Computed values

Sr3Ag in Pm-3m
functional: DFT (PBE)
remark: doubtful: the cell and its end members may not have kept one structure
mixing enthalpy (reference states: Sr and Ag, both in space group Fm-3m): 28.91 meV per atom